1. splitting of surface-bound Al(CH3)2Cl into adsorbed Al(CH3)2 and one chlorine adatom on the aluminum-terminated (100) face of RuAl precovered with 13.0 fluorine atoms per square nanometer, 1.07 nm² surface supercell: rev-vdW-DF2 (remark: the layer rearranges into a higher form than its reference, and a lower one may exist) stretched Al-Cl bond length in the TS geometry (bond breaking) 3.48 angstrom, imaginary frequency of the transition state (magnitude, rigid slab) 63 cm⁻¹, Bader charge on the adsorbate in the transition state (net) 0.15 e, zero-point vibrational energy correction to the forward reaction barrier 0.00 eV